SiGe7 (P-4m2) | PET-OMat-S (machine-learned potential) | shear modulus (Hill average): 44.90 GPa | Young's modulus (Hill average): 107.3 GPa | elastic constant C11: 125.8 GPa | elastic constant C12: 13.86 GPa | elastic constant C13: 36.65 GPa | elastic constant C33: 101.8 GPa